Calculated properties

At the PET-MAD-S 1.6 (machine-learned potential) level, intermetallic VWRh₆ (space group P4/mmm) shows a formation energy from the elements of -0.3 eV per atom.
According to rSCAN, K₂YSbTe₄ (space group P2/m) (remark: doubtful: it includes the strain energy of another functional's geometry) has a formation energy from the elements of -1.1 eV per atom.
According to DFT-HSE06, PbCd₂ZnSe₄ (lead cadmium zinc selenide) (space group Pm) has a formation energy from the elements of -0.6 eV per atom.
At the MACE-MPA-0 (machine-learned potential) level, ZrIr2 (space group Cmmm) shows a formation energy from the elements of -0.7 eV per atom.
At the r²SCAN+SOC level, TiZr5C3 (space group R3) shows a formation energy from the elements of -0.7 eV per atom.
At the MACE-MPA-0 (machine-learned potential) level, intermetallic ZrAuCuSn (space group F4̄3m) shows a formation energy from the elements of -0.2 eV per atom.
According to N12, RuPd5 (space group P-62m) has a formation energy from the elements of 0.1 eV per atom.
According to DFT-PBEsol, Ti2Pt3Ga (space group P4/mmm) has a formation energy from the elements of -0.8 eV per atom.